{"formula": "freestanding (010)-oriented Hf0.5Zr0.5O2 thin film 6 cation layers thick, cut from the ferroelectric orthorhombic Pca2_1 phase", "case": "polar axis c, Hf and Zr in alternate planes, 2×1 cell, bare, doped with 1 Ti for Hf per 53 Å² cell, dopants in the second cation layer", "xc": "r2SCAN+rVV10", "remark": "not checked against measurements; the k-mesh can miss a band edge", "ionisation potential of the dopant-side surface [eV]": 7.90, "ionization energy at the surface far from the dopants [eV]": 8.08, "EA (surface nearest the dopants) [eV]": 4.50, "electron affinity of the far surface [eV]": 4.68, "calculated bandgap energy (counting any surface states) [eV]": 3.40}
{"formula": "freestanding anatase-phase (I41/amd) TiO2 nanosheet with (101) faces and 6 cation layers", "case": "2×1 cell, bare, 2 Dy_Ti + 1 V_O per 39 Å² cell, dopants in the second cation layer", "xc": "one-shot HSE06 on r2SCAN+rVV10 orbitals and geometries", "remark": "not checked against measurements", "solution energy (taking up bixbyite Dy2O3 and giving off rutile TiO2) [eV per Dy]": 0.901}
{"formula": "non-polar orthorhombic HfO2 (space group Pbcn) doped with 3.12 cat.% Be and charge-balanced by oxygen vacancies on 1.56% of oxygen sites", "case": "in-plane lattice fixed to the polar phase's (001) plane at 0% biaxial strain, most stable orientation of this phase, one Hf31BeO63 special quasirandom structure", "xc": "PBEsol", "remark": "not checked against measurements", "total energy relative to the ferroelectric orthorhombic (Pca2_1) film [meV per formula unit]": 77.0}
{"formula": "reaction Ir(CH2CHCHCH2)(Cp)* → Ir(cyclo[CCHCHCHCH])(CH2CHCHCH2)* + H* on Ir(100)", "xc": "RPBE//rev-vdW-DF2", "ETS − E(gas-phase reactant) [eV]": 0.58}
{"formula": "third transition state in the aqueous cleavage of the Si-O bond of Si(OH)2-O in the ring Si(OH)2O(SiH2O)4 (a cluster model of SiO2) by HF with H3PO4", "case": "3 further explicit waters, etchant at 1 mol/L, its parts already together, associative path; at this point: Si-O breaks", "xc": "ωB97M-V/SMD//B3LYP-D4", "Wiberg bond index of the Si–O bond to the leaving group": 0.19, "charge of the central Si in Knizia's intrinsic atomic orbital scheme [e]": 1.97, "IAO charge on the leaving O [e]": -0.87}
{"formula": "gaseous RuH2", "case": "name: ruthenium dihydride", "xc": "G0W0@ωB97X-D3(BJ)//ωB97X-D3(BJ)", "remark": "not checked against measurements", "ionisation energy of occupied level 7, counted from the highest, degenerate levels grouped [eV]": 11.4, "ionisation energy of occupied level 8, counted from the highest, degenerate levels grouped [eV]": 11.5}
{"formula": "a-In–Ga–Zn–O with cation ratio In:Ga:Zn = 10:1:1", "case": "O atom (bonded to 4 In; 2.99 Å from the defect) at interstitial H (charge -1; as a hydroxyl; nearest metals In at 2.6 Å, In at 2.6 Å, In at 2.8 Å, In at 2.9 Å and Zn at 2.9 Å)", "xc": "LAK on r2SCAN geometries", "remark": "such values missed their lab check; a learned potential made the glass; metals trap two of the electrons, and in HSE06 such forms are almost never as stable as charge +1; includes a lasting rearrangement of the glass", "¹⁷O quadrupolar coupling constant C_Q [MHz]": 1.54}
{"formula": "bare (0001)-oriented cobalt surface", "case": "ordered monolayer of the phosphonic acid C6H6F9O3P (R-PO(OH)2 → RPO3H* + ½ H2, R = 1H,1H,2H,2H-perfluorohexyl), Γ = 2.72 molecules nm⁻², 1/cell", "xc": "rev-vdW-DF2", "remark": "this kind of calculation missed its lab check", "coating thickness t (highest atom of the surface before coating to highest atom of the monolayer, H ignored) [angstrom]": 9.4}
{"formula": "polar orthorhombic Hf0.5Zr0.5O2 (space group Pca2_1) with 6.25% of the cations replaced by Al and 3.12% of the anions replaced by Cl", "case": "unstressed, disorder represented by a single Hf15Zr15Al2O62Cl2 quasirandom cell", "xc": "LDA", "tr(ε^S)/3 (static, relative)": 23.5, "static dielectric constant along the long a axis at fixed strain": 19.3, "low-frequency dielectric constant along [010], clamped cell": 25.3, "static dielectric tensor component ε33 at fixed strain, with 3 along the polar axis c": 25.8}
{"formula": "Cl diffusion along the coincidence interface of Rh(111) with β-Si3N4(0001)", "case": "matched at 25:3 surface cells, rotated by 30°, Si3N4 strained by 2% and 2%", "xc": "r2SCAN", "remark": "this method missed its lab check; an idealized interface", "segregation energy referenced to the solute's lowest-energy site in bulk Rh (negative values favor segregation) [eV]": -2.44}
{"formula": "non-crystalline LaAlO3", "case": "reaction La-O + HCl → La-Cl + H-O of one molecule with one La-O bond, at one 2.6 Å La–O bond chosen for a low-energy product, with the attacked La bonded to 7 O and the leaving O bonded to 4 La at 97°, 113° and 126° to the bond", "xc": "r2SCAN+rVV10", "remark": "this method missed its lab check on reaction energies; a learned potential made the glass; other bonds change too; the search is unsure in glasses with a metal; the molecule falls apart with no barrier", "G(products) − G(reactants) at 25 °C with each gas at 1 bar [eV]": -0.98, "G(products) − G(reactants) at 400 °C with each gas at 1 bar [eV]": -0.39, "G(products) − G(reactants) at 900 °C with each gas at 1 bar [eV]": 0.38}
{"formula": "reaction Ru(CH3CH)Cp(CO)2* → RuCp(CO)2* + CH3CH* on Ru(10-11)", "xc": "r2SCAN+rVV10//rev-vdW-DF2", "remark": "the same calculation in rev-vdW-DF2 missed its lab check; an adsorbate's ring lies on the surface, and has nearly left its metal; a lower path, on which other bonds change too, may exist", "forward barrier Ea,fwd, referenced to the adsorbed reactant [eV]": 0.23}
{"formula": "near-interface Si dangling bond backed by three Si, HfO2 on Si(001)", "case": "0.6 Å into the Si from interface 1, the upper (001) face of Si against HfO2, total charge +1, reaction: Si-H → bare Si + H in a nearby bond", "xc": "HISS", "remark": "one path at one site in one model; the same calculation in HSE06 missed its lab check", "activation energy for the reverse reaction, Ea,r [eV]": 1.12}
{"formula": "ZrN", "sg": "Fm-3m", "case": "dissolved Ir, rich limits set by the pure elements or spontaneous vacancies, ignoring other compounds", "xc": "optB86b-vdW on r2SCAN geometries", "remark": "not checked against measurements", "Zr-rich equilibrium activation enthalpy of interstitial diffusion, with its most stable site as the zero of energy [eV]": 6.80, "N-rich equilibrium activation enthalpy of interstitial diffusion, with its most stable site as the zero of energy [eV]": 7.14}
{"formula": "amorphous In2O3 (a-In2O3)", "case": "O atom (bonded to 3 In; 3.03 Å from the defect) at interstitial H (charge -1; as H on metal; nearest metals In at 1.9 Å, In at 2.0 Å, In at 2.8 Å, In at 3.0 Å and In at 3.3 Å)", "xc": "HSE06 on r2SCAN geometries", "remark": "such values missed their lab check; a learned potential made the glass; usually not the lowest form at this charge", "¹⁷O quadrupolar coupling constant C_Q [MHz]": 5.66}
{"formula": "zinc-blende indium phosphide", "case": "silicon replacing phosphorus, charge 0, spin 1/2, about Cs symmetry, nucleus: In with 3 P at 2.55 to 2.59 Å and 1 Si at 2.56 Å, 2.56 Å from the atom with the most spin, mean of 2 alike", "xc": "DD-PBE0 on HSE06 geometries", "remark": "sensitive to the k-mesh", "∫(ρ↑ − ρ↓) dV over the atom's Voronoi cell [electrons]": 0.012}
{"formula": "interstitial H near the interfaces of the HfO2/SiO2 stack on Si(001)", "case": "4.8 Å into the amorphous HfO2 from interface 2, the first interface of SiO2 with HfO2, bonded to 1 O at charge +1, bonded to 3 Hf at charge -1, Fermi level at the VBM of Si, against H2 molecules", "xc": "HSE06", "remark": "one site in one model; not checked against measurements", "E_f (q = +1) [eV]": 0.29, "E_f (q = -1) [eV]": 0.68}
{"formula": "INT2 for Si–N bond cleavage in Si(OH)3-N(CH3)SiH3 (SiCN cluster model) by aqueous OH⁻", "case": "3 further explicit waters, etchant at 1 mol/L, associative path; at this point: adduct", "xc": "B3LYP-D4/C-PCM", "length of the Si–N bond to the leaving group [angstrom]": 2.105}
{"formula": "Rh (rhodium)", "sg": "#225", "case": "random distribution of Ag on the Rh sublattice, N_defects/N_sites = 12.0/100, static ions, directional average", "xc": "LDA + Kubo-Greenwood on PBEsol geometries", "residual resistivity ρ0 [micro-ohm cm]": 24.9, "residual electrical resistivity normalized by defect concentration [μΩ cm per % of sites]": 2.1}
{"formula": "bare wz-ZnO(10-10) slab", "case": "etch step NF3(g) → F (on 1 Zn) + F (on 2 Zn) + NF (on 1 O), with the surface's Zn-O formed, and Zn-O parted (NF3 breaking its N-F bond), simulation cell of 1.34 nm²", "xc": "HSE06-D3(BJ)//r2SCAN+rVV10", "calculated Eg of the thin slab before reaction, surface states included [eV]": 2.51, "position of the slab's highest filled level prior to reaction, with the vacuum level set to zero [eV]": -6.72, "E_LUMO (slab, before reaction, vs. vacuum) [eV]": -4.21, "calculated Eg of the thin slab at the TS, surface states included [eV]": 2.47, "calculated band gap of the thin slab with adsorbed products, including surface states [eV]": 2.55}
{"formula": "Ge(111):H with one H bonded to each outermost Ge", "case": "reaction Ge-H* + Ti(NMe2)4 → Ge-Ti(NMe2)3* + HNMe2 (ligand exchange on a hydrogen-ended surface), A = 1.25 nm² per surface cell", "xc": "r2SCAN+rVV10", "formed Ti-Ge bond length in the final state (FS) [angstrom]": 2.72}
{"formula": "MFM capacitor at V = 0 (film: Pca21 Hf0.5Zr0.5O2 (001), both electrodes: Zr (0001))", "case": "8 cation planes thick, ordered alloy, hcp Zr strained to fit the film, abrupt single-domain model, polarization counted from cubic fluorite, polarized from bottom to top, with one O moved from the film's outermost layer into the electrode at the bottom interface, one per 79 Å², neutral cell, planes counted from the interface that the polarization points away from", "xc": "r2SCAN+rVV10", "remark": "not checked against measurements; the electrode is strained by up to 6.6%; an electrode reconstructed", "layer-averaged cation Bader charge (cation layer 1) [e]": 2.17, "layer-averaged cation Bader charge (cation layer 2) [e]": 2.66, "layer-averaged cation Bader charge (cation layer 3) [e]": 2.67, "layer-averaged cation Bader charge (cation layer 4) [e]": 2.67, "layer-averaged cation Bader charge (cation layer 5) [e]": 2.67, "layer-averaged cation Bader charge (cation layer 6) [e]": 2.67}
{"formula": "gaseous MoO2(OH)2", "case": "name: dihydroxodioxomolybdenum", "xc": "binary-encounter-Bethe (BEB) theory on G0W0 levels//ωB97X-D3(BJ)", "remark": "not checked against measurements", "total electron impact ionisation cross-section at 12 eV [Å²]": 0.0210, "total electron impact ionisation cross-section at 15 eV [Å²]": 0.825, "total electron impact ionisation cross-section at 20 eV [Å²]": 3.09, "total electron impact ionisation cross-section at 30 eV [Å²]": 6.50, "total electron impact ionisation cross-section at 50 eV [Å²]": 9.81, "total electron impact ionisation cross-section at 70 eV [Å²]": 11.0}
{"formula": "zinc-blende SiGe", "sg": "#216", "case": "technetium replacing silicon, an ordered alloy, charge 0, spin 1/2, about D2d symmetry, nucleus: Si with 4 Ge at 2.40 Å, 7.85 Å from the atom with the most spin, mean of 8 alike", "xc": "r2SCAN on HSE06 geometries", "remark": "the isotropic part lacks core polarization", "A_iso(²⁹Si) [MHz]": 0.87, "silicon-29 dipolar hyperfine coupling constant (A∥ − A_iso)/2 [MHz]": 0.09}